DFT results

Crystal; Case; Method; Remark; Mean net Bader charge on the cations of cation layer 13 [e]; Mean net Bader charge on the cations of cation layer 14 [e]; Mean net Bader charge on the cations of cation layer 15 [e]; Mean net Bader charge on the cations of cation layer 16 [e]
a shorted capacitor of tetragonal (P4mm) KNbO3 (001) between Ru-ended RuAl(001) electrodes; 16 cation planes thick, ending in NbO2 below and KO above, CsCl-type RuAl strained to fit the film, abrupt single-domain model, polarized toward the top interface, planes counted from the interface that the polarization points away from; r²SCAN+rVV10; "not checked against measurements; the electrode is strained by up to 5.8%"; 2.86; 0.83; 2.80; 0.78